Computed values

r²SCAN+rVV10 gives tetragonal SiTaZr in I4/mmm a density of electronic states g(E) within roughly 0.4 eV on either side of the Fermi level of 0.577 states/eV per atom. r²SCAN+D3(BJ)-ATM+SOC predicts that Hf3Nb5Ru4 in I4/mmm has a density of electronic states g(E) within roughly 0.4 eV on either side of the Fermi level of 0.704 states/eV per atom.